DFT results

formula	space group	system	method	remark	result
hexagonal gallium mononitride	-	+0.75% biaxial strain in the (0001) plane	Tersoff (force field)	-	elastic strain energy 1.680 meV per atom; mean in-plane stress σ∥ (positive = tensile) 3.118 GPa
O6PbSnSrTi	Pmm2	+3% biaxial strain in the (001) plane	MACE-MPA-0 (machine-learned potential)	-	elastic strain energy 17.72 meV per atom; mean in-plane stress σ∥ (positive = tensile) 6.782 GPa
CuO2Sn	-	2D slab, +0.8% biaxial strain in its plane	PET-OMAD-S (machine-learned potential)	-	elastic strain energy 1.483 meV per atom; mean normal membrane stress (tension positive) 0.815 N/m
anatase titanium(IV) oxide	I41/amd	-1% biaxial strain in the (001) plane	GGA-PBE	-	elastic strain energy 1.818 meV per atom; mean in-plane stress σ∥ (positive = tensile) -2.515 GPa
Bi2Se	P-3m1	+1% biaxial strain in the (10-10) plane	GFN1-xTB (tight binding)	doubtful: the cells may differ in a second way, such as a distortion that only some of them made, so their differences needn't come from the stated change	elastic strain energy -21.19 meV per atom; mean in-plane stress σ∥ (positive = tensile) 0.651 GPa
Mo3S6Se2Ti	-	2D slab, +1% biaxial strain in its plane	GGA-PBE	-	elastic strain energy 2.141 meV per atom; mean normal membrane stress (tension positive) 1.255 N/m
wurtzite magnesium telluride	-	+1.6% biaxial strain in the (11-20) plane	PET-MAD-S 1.6 (machine-learned potential)	-	elastic strain energy 3.020 meV per atom; mean in-plane stress σ∥ (positive = tensile) 0.868 GPa
TiMoS2Se2	P3m1	+4.5% biaxial strain in the (0001) plane, other dimensions held	GFN1-xTB (tight binding)	doubtful: it relaxed to a cell whose proportions differ from the given one's by over 8%	elastic strain energy 35.38 meV per atom; mean in-plane stress σ∥ (positive = tensile) 6.079 GPa
ordered Cd0.5Zn0.5Ga2O4	F-43m	-1.2% biaxial strain in the (110) plane	GGA-PBEsol	-	elastic strain energy 3.091 meV per atom; mean in-plane stress σ∥ (positive = tensile) -3.548 GPa
Hf2S8SnTi	-	2D slab, +0.5% uniaxial strain in its plane, at right angles to a shortest lattice vector	PET-OMat-S+D3(BJ) (machine-learned potential)	-	elastic strain energy 0.210 meV per atom; uniaxial stress (tension positive) 0.351 N/m
GePd3Pt3Si2	Amm2	-1.2% biaxial strain in the (001) plane	PET-OMat-S (machine-learned potential)	-	elastic strain energy 1.043 meV per atom; mean in-plane stress σ∥ (positive = tensile) -0.941 GPa
Hf2K2O5	Pnna	-2.25% biaxial strain in the (001) plane, other dimensions held	PET-MAD-S 1.6 (machine-learned potential)	-	elastic strain energy 13.70 meV per atom; mean in-plane stress σ∥ (positive = tensile) -6.802 GPa
Al3SbAs2	P3m1	+4.5% shear strain between [11-20] and [1-100]	r²SCAN	-	elastic strain energy 6.833 meV per atom; shear stress τ 1.946 GPa
ordered In0.25Ga0.25Al0.5N	I-4	-2.4% uniaxial strain along [100]	PET-MAD-S 1.6 (machine-learned potential)	-	elastic strain energy 3.502 meV per atom; longitudinal stress in uniaxial tension (+) or compression (−) -3.780 GPa
ordered Si0.25Ge0.75	P-6m2	+1% uniaxial strain along [1-100]	AM05	-	elastic strain energy 0.934 meV per atom; longitudinal stress in uniaxial tension (+) or compression (−) 1.354 GPa
tellurium-I	-	-0.75% biaxial strain in the (0001) plane	PBEsol+D3	-	elastic strain energy 0.640 meV per atom; mean in-plane stress σ∥ (positive = tensile) -0.501 GPa